{"formula": "ZnCuBa2", "sg": "R3m", "xc": "PET-OMat-S (machine-learned potential)", "remark": "without LO-TO splitting", "highest phonon wavenumber at q = 0 (without LO–TO splitting) [cm⁻¹]": 132}
{"formula": "Sr3PBr3", "sg": "Pm-3m", "xc": "HSE06", "remark": "without LO-TO splitting", "highest phonon wavenumber at q = 0 (without LO–TO splitting) [cm⁻¹]": 191}
{"formula": "Cu2PtTi", "sg": "I4/mmm", "xc": "PET-OMAD-S (machine-learned potential)", "remark": "without LO-TO splitting", "highest phonon wavenumber at q = 0 (without LO–TO splitting) [cm⁻¹]": 252}
{"formula": "ScLuB2O6", "sg": "R-3", "case": "-0.5% axial strain in the [0001] direction", "xc": "CAM-B3LYP", "remark": "without LO-TO splitting", "highest phonon wavenumber at q = 0 (without LO–TO splitting) [cm⁻¹]": 1267}
{"formula": "Sn2RhRuBa2", "sg": "P-4m2", "case": "keeping the Ba2RuRhGe2 lattice", "xc": "PBEsol", "remark": "without LO-TO splitting", "highest phonon wavenumber at q = 0 (without LO–TO splitting) [cm⁻¹]": 239}
{"formula": "α-ThSi2-type lanthanum digermanide", "sg": "I4_1/amd", "case": "+1.5% axial strain in the [001] direction", "xc": "HSE06", "remark": "without LO-TO splitting", "highest phonon wavenumber at q = 0 (without LO–TO splitting) [cm⁻¹]": 217}
{"formula": "Li6NCl3", "sg": "P-3m1", "xc": "PBEsol", "remark": "without LO-TO splitting", "highest phonon wavenumber at q = 0 (without LO–TO splitting) [cm⁻¹]": 669}
{"formula": "cubic perovskite barium metasilicate", "xc": "HSE06", "remark": "without LO-TO splitting", "highest phonon wavenumber at q = 0 (without LO–TO splitting) [cm⁻¹]": 543}